First-principles data

Compound & Case & Theory & Remark & Result \\
\hline
initially clean InP(110) after adsorption of 1.4 Br atoms per nm² & reaction Br(g) → Br(surface), A = 1.47 nm² per surface cell & r2SCAN+rVV10 & this method missed its lab check on metals & mean reaction energy (from zero up to this coverage) -2.64 eV \\
amorphous In-Ga-Zn oxide (In:Ga:Zn = 1:2:1) & O atom (bonded to 1 In and 2 Ga; 3.97 Å from the defect) at an O vacancy with one H 3.9 Å away (charge -1; as H on metal; the missing O was bonded to 1 In and 2 Ga; the metals nearest to the vacant site are In at 1.4 Å, Ga at 1.7 Å, Zn at 2.2 Å, Ga at 2.8 Å and Zn at 3.6 Å) & r2SCAN & not checked against measurements; a learned potential made the glass; metals trap two of the electrons, and in HSE06 such forms are almost never as stable as charge +1; without the cell's charged background, about 0.2 eV higher per unit of positive charge; with the core hole its sign may differ & initial-state O 1s binding-energy shift (relative to its element's mean in the defect-free film) -0.76 eV; initial-state O 1s binding-energy shift (relative to the same atom without the defect) -0.04 eV \\